Simulation summary

When W₂Pb₂S₃Se₅ (P3m1, no. 156) is calculated with DFT (LDA), the density of states N(E) averaged over approximately EF ± 0.4 eV is 0.578 states/eV per atom.
We ran hybrid DFT (HSE06) on Cu₂Au₈Mn (C2/m, no. 12) (biaxially strained by +1.5% in the (100) plane, cell otherwise fixed) and found that its density of states N(E) averaged over approximately EF ± 0.4 eV is 0.245 states/eV per atom, its DOS spin polarization near EF is -1.91 % and its largest single-site spin moment (m_max) is 4.523 Bohr magnetons.
We ran DFT-PBEsol on InSb (Cmcm, no. 63) (+0.5% biaxial strain parallel to (010)) and found that its density of states N(E) averaged over approximately EF ± 0.4 eV is 0.382 states/eV per atom, its strain energy is 0.409 meV per atom and its mean in-plane stress (negative in compression) is 0.506 GPa.
We ran DFT (r2SCAN) on YMo4Cu3O12 (Im-3) and found that its density of states N(E) averaged over approximately EF ± 0.4 eV is 0.514 states/eV per atom, its G_VRH is 71.83 GPa, its E_VRH is 194.9 GPa, its stiffness matrix element C11 is 414.3 GPa, its stiffness matrix element C12 is 132.8 GPa and its stiffness matrix element C44 is 44.16 GPa.
We ran DFT-PBEsol on V2Pd (Cmcm) and found that its density of states N(E) averaged over approximately EF ± 0.4 eV is 1.075 states/eV per atom and its energy difference ΔE with respect to the Fmmm ordered configuration is 30.07 meV per atom.
When Sn₆Ag₃Ni₂Co (Pm, no. 6) is calculated with DFT-PBEsol, the density of states N(E) averaged over approximately EF ± 0.4 eV is 0.525 states/eV per atom.
We ran WC on NiAs-type SnIr and found that its density of states N(E) averaged over approximately EF ± 0.4 eV is 0.442 states/eV per atom.
We ran DFT-PBEsol on CoIr₉Ru₂ (P4/mmm, no. 123) (at a pressure of 3 GPa) and found that its density of states N(E) averaged over approximately EF ± 0.4 eV is 0.978 states/eV per atom, its DOS spin polarization near EF is -0.51 % and its largest single-site spin moment (m_max) is 0.529 Bohr magnetons.
When CrNb₅C₃N₃ (P3m1, no. 156) is calculated with hybrid DFT (HSE06), the density of states N(E) averaged over approximately EF ± 0.4 eV is 0.309 states/eV per atom.
When Zn₃Cr (I4/mmm, no. 139) (spin polarisation off) is calculated with DFT (LDA), the density of states N(E) averaged over approximately EF ± 0.4 eV is 0.884 states/eV per atom.
When Ni₃CoV₄Si₄ (Pmm2, no. 25) is calculated with HISS, the density of states N(E) averaged over approximately EF ± 0.4 eV is 0.267 states/eV per atom.
We ran hybrid DFT (HSE06) on MnGa2Al6 (P-6) and found that its density of states N(E) averaged over approximately EF ± 0.4 eV is 0.204 states/eV per atom.